V₂TiSrO₈ [P-3m1, #164] by r2SCAN meta-GGA => field gradient Vzz (Sr) -10.8 ×10²¹ V/m², field gradient's asymmetry (Sr) 0.00, quadrupole coupling size (Sr) 79.5 MHz, highest NQR line (Sr) 13.2 MHz, field gradient Vzz (Ti) -2.15 ×10²¹ V/m², field gradient's asymmetry (Ti) 0.00
WTl₂I₂Cl₄ [C2/m, #12] by r2SCAN+U+rVV10 => electron mass (along b) 1.3 m_e, electron mass (along c) 1.9 m_e
Ca₂LiSiN₃ [P2₁/c, #14] by r2SCAN meta-GGA => nearest neighbours (Si–N) 1.70 Å, nearest neighbours (Li–N) 1.94 Å, nearest neighbours (Ca–N) 2.34 Å
LuNaSe₂ [R-3m, #166] by r2SCAN+rVV10 shifted to the HSE06 gap => refractive index at 589 nm (across c) 2.55, refractive index at 589 nm (along c) 2.38
Na3La2PuSe6 [C2/m] by r2SCAN+rVV10 => distance to the next valence band of its spin 0.09 eV, distance to the valence top of the other spin 1.04 eV
Ga₈Ir₃Er₃ [Immm, #71] by r2SCAN meta-GGA => bulk modulus 113 GPa
Y2CoPd [P4/mmm] by r2SCAN meta-GGA => nearest neighbours (Y–Co) 2.95 Å, nearest neighbours (Y–Pd) 3.02 Å
La3MgPt2AuIn2 [Amm2] by r2SCAN meta-GGA => states at Fermi level with spin-orbit coupling 0.70 per eV per atom